NiAs-type MnTe by hybrid DFT (HSE06) => largest spin moment on one atom 4.459 μB; vs experiment: ordered moment 5 μB (NiAs type, for Mn)
AlB2-type YB2 (P6/mmm) by DFT-PBEsol => lowest optical phonon at the zone centre (negative if imaginary) 356.1 cm⁻¹